Q: What does HSE06 hybrid DFT give for interstitial H near the interface of amorphous SiO2 on amorphous InGaZnO4 (model 2) (5.0 Å into the amorphous SiO2 from interface 2, bonded to 1 O at charge +1, bonded to 1 Si at charge -1) (remark: one site in one model; this method missed its lab check)?
A: The isotropic O-17 hyperfine coupling of the atom with the most spin (charge state 0) is -40.3 MHz.

Q: What does HSE06 hybrid DFT give for oxygen interstitial close to the amorphous HfO2/amorphous In3GaZn2O8 interface (5.8 Å into the amorphous In3GaZn2O8 from interface 2, bonded to 1 O at charge +2, bonded to 1 Ga + 2 In + 1 Zn at charge -2) (remark: one site in one model; the defect moves or rebonds away from this site; this method missed its lab check)?
A: The isotropic O-17 hyperfine coupling of the atom with the most spin (charge state +1) is -52.3 MHz.